The band of the B-F stretch of F bonded to B (one mode per cell) at the reacting site before the step F* + BF2* → BF3 (earlier: BF3 dissociates at its bond to F) on Ru(0001) with no preadsorbed species (1.0 nm² cell) was studied in r2SCAN+rVV10 (remark: not checked against measurements), where its infrared intensity (per cell, field normal to the surface) equals 110 km/mol. The band of the Ge-H stretch of GeH3 bonded to Si (one mode per cell) at the reacting site after the step GeH4(g) → GeH3* + H* (at the two atoms of one dimer (bare Si and bare Si)) on clean Si0.5Ge0.5(001)-2×1 (2.5 nm² cell) was studied in DFT (PBEsol) (remark: not checked against measurements; the product may have lower forms), where its infrared intensity (per cell, field normal to the surface) equals 5.0 km/mol.